LiBSe2 (No. 8), at 5 GPa / GGA-PBEsol / a-axis lattice constant 7.146 Å / length of lattice vector b 3.258 Å / c-axis length 6.016 Å / ρ 4.370 g/cm^3 / average nearest-neighbor distance ⟨d_NN⟩ 2.049 Å
FeGe2 (No. 123) / MACE-MPA-0 (machine-learned potential) / bulk modulus K 138 GPa
PbAlS2F (P4/mmm), +6.75% shear strain between [001] and [100] / LDA / min. optical phonon freq. at Γ (imag. as negative) -66.67 cm-1
GaAl2As3 (I-4m2) / GGA-PBE / average volume per atom 23.7 Å^3/atom
double perovskite Ba2FeMoO6 (No. 225), +1.5% uniaxial strain along [111] / GGA-PBEsol / theoretical band gap E_g 0.00 eV
Fe2Co4InAl (No. 166) / WC / maximum local spin moment 2.768 μB
TaVO4 (No. 113), on the lattice of TaNbO4 / GGA-PBEsol (remark: doubtful) / maximum local spin moment 1.725 μB
Cu2NF (No. 115), at 5 GPa / GGA-PBEsol / a-axis lattice constant 2.813 Å / c-axis length 5.565 Å / ρ 6.037 g/cm^3 / average nearest-neighbor distance ⟨d_NN⟩ 1.917 Å
Zr2N2S (P63/mmc), -1.5% uniaxial strain along [1-100] / r²SCAN / harmonic mean of the directional hole effective masses 0.478 m0 / E_strain 2.001 meV atom⁻¹ / axial stress under uniaxial loading (tensile positive) -2.904 GPa
Fe (No. 139), -2% biaxial strain in the (100) plane / GGA-PBE / net spin moment 0.00 μB/atom [measured: Fe (bct, I4/mmm): saturation moment per atom = 2.2 μB (40 K, 0.8 nm film on MgO(001), Au capped, polarised neutron reflection)]
GaAlPSb (No. 160) / GGA-PBE / average volume per atom 25.2 Å^3/atom
HfZr2SiO8 (No. 38) / GGA-PBE / CBM effective mass 0.77 m0
C54 TiSi2 (Fddd), -2% biaxial strain in the (001) plane / PET-OMat-S (machine-learned potential) / E_strain 11.12 meV atom⁻¹ / ⟨σ_∥⟩ (tension positive) -6.526 GPa
K2Li2AsBr (R3m), at 2 GPa / LDA / theoretical E_g^dir 0.286 eV
Sn3S2Se4, nanosheet / PBEsol+SOC (remark: doubtful) / electron affinity 5.13 eV
wurtzite AlP (P63mc) / SevenNet-0 (machine-learned potential) / elastic stiffness coefficient c44 28.41 GPa